CO2/Ru(10-11) by rev-vdW-DF2 (remark: this method missed its lab check) → energy of adsorption (negative = exothermic) -0.86 eV, formation energy relative to H2O(g), CH4(g) and H2(g) 1.13 eV
trifluoroacetylacetone (enol) adsorbed on bare Si(100), with buckled dimers (p(2×2)), coverage 0.85 per nm², intact by RPBE-D3//r²SCAN+rVV10 (remark: the same calculation in r2SCAN+rVV10 missed its lab check) → adsorption energy, defined as E(adsorbate/surface) − E(surface) − E(free adsorbate) -2.18 eV
HfCl4 adsorbed on Ge(100)-(2×1), with one H on each dimer atom, coverage 0.78 per nm², intact by RPBE-D3//r²SCAN+rVV10 (remark: not checked against measurements) → adsorption energy, defined as E(adsorbate/surface) − E(surface) − E(free adsorbate) -0.53 eV
CH4 on fluorinated monoclinic HfO2(-111) with 18.3 F/nm², associative (non-dissociative) adsorption at 0.76 nm⁻² by RPBE-D3//r²SCAN+rVV10 (remark: not checked against measurements; the surface is metastable, as it has a lower form) → adsorption energy, defined as E(adsorbate/surface) − E(surface) − E(free adsorbate) -0.17 eV
NH3 on clean β-Si3N4(0001), associative (non-dissociative) adsorption at 0.67 nm⁻² by HSE06-D3//r²SCAN+rVV10 (remark: not checked against measurements; the surface is metastable, as it has a lower form) → adsorption energy, defined as E(adsorbate/surface) − E(surface) − E(free adsorbate) -2.97 eV
amorphous SiO2 bearing 4.1 Si-CH3 per nm², with adsorbed SiH4, associative (non-dissociative) adsorption at 0.69 nm⁻² by RPBE-D3//r²SCAN+rVV10 (remark: not checked against measurements; one small patch, and a learned potential made the glass) → adsorption energy, defined as E(adsorbate/surface) − E(surface) − E(free adsorbate) -0.31 eV
HNEtMe adsorbed on bare α-Al2O3(0001), associative (non-dissociative) adsorption at 0.73 nm⁻² by HSE06-D3//r²SCAN+rVV10 → adsorption energy, defined as E(adsorbate/surface) − E(surface) − E(free adsorbate) -2.35 eV
IrF6/Ir(111) by rev-vdW-DF2 (remark: this method missed its lab check) → energy of adsorption (negative = exothermic) -2.34 eV, formation energy, ΔE_form, using solid Ir, HF gas and H2 gas as references 3.65 eV
atomic F adsorbed on bare Cu2O(111), coverage 0.81 per nm² by RPBE-D3//r²SCAN+rVV10 (remark: not checked against measurements; the gap nearly closes, so it's sensitive to the cell and method; distant slab atoms move, so it may depend on the cell's size; the surface is metastable, as it has a lower form) → adsorption energy, defined as E(adsorbate/surface) − E(surface) − E(free adsorbate) -3.70 eV, E_ads (vs. ½ F2) -2.73 eV
C2H4 adsorbate on the (110) face of fluorinated rutile TiO2, 5.2 terminal F/nm² and 5.2 bridging F/nm², associative (non-dissociative) adsorption at 0.87 nm⁻² by r²SCAN+rVV10 (remark: not checked against measurements; depends on the slab's thickness; the surface is metastable, as it has a lower form) → adsorption energy, defined as E(adsorbate/surface) − E(surface) − E(free adsorbate) -0.23 eV
thiophene adsorbed on TiN(111), with a full layer of O in the places of the next N, and H on one O in three, associative (non-dissociative) adsorption at 1.08 nm⁻² by vdW-DF2 (remark: not checked against measurements; an idealized termination) → adsorption energy, defined as E(adsorbate/surface) − E(surface) − E(free adsorbate) -0.45 eV
NH2 adsorbed on bare In0.5Ga0.5As(110), coverage 0.69 per nm², intact by r²SCAN+rVV10 (remark: this method missed its lab check; the alloy is an ordered stand-in) → adsorption energy, defined as E(adsorbate/surface) − E(surface) − E(free adsorbate) -1.83 eV
Ru(tmm)(CO)3 adsorbed on Al-terminated RuAl(100), tmm: trimethylenemethane by r²SCAN+rVV10//rev-vdW-DF2 (remark: the same calculation in rev-vdW-DF2 missed its lab check) → energy of adsorption (negative = exothermic) -1.53 eV, formation energy ΔE_f with respect to solid ruthenium and gaseous CH4, H2O and H2 10.01 eV
CH3CHCH2/Mo(111) by optB88-vdW//rev-vdW-DF2 (remark: the same calculation in rev-vdW-DF2 missed its lab check) → energy of adsorption (negative = exothermic) -1.46 eV, formation energy with CH4(g) and H2(g) as reference states 1.34 eV
Ti(OiPr)4 adsorbed on a free monolayer of MoS2, with one top S in 16 missing, associative (non-dissociative) adsorption at 0.72 nm⁻² by RPBE-D3//r²SCAN+rVV10 (remark: not checked against measurements) → adsorption energy, defined as E(adsorbate/surface) − E(surface) − E(free adsorbate) -1.12 eV
atomic N adsorbed on bare wurtzite ZnO(10-10), θ = 0.75 nm⁻² by RPBE-D3//r²SCAN+rVV10 (remark: not checked against measurements; a bond of the surface opens) → adsorption energy, defined as E(adsorbate/surface) − E(surface) − E(free adsorbate) -2.30 eV, E_ads (vs. ½ N2) 2.75 eV